First-principles data

In experiments on ScCl3 (R-3), the formation enthalpy is -925.1 kJ/mol (298 K). According to MACE-MPA-0 (machine-learned potential), ScCl3 (P63/m) (remark: doubtful: it relaxed to a cell whose proportions differ from the given one's by over 8%) has an E_form of -2.19 eV per atom.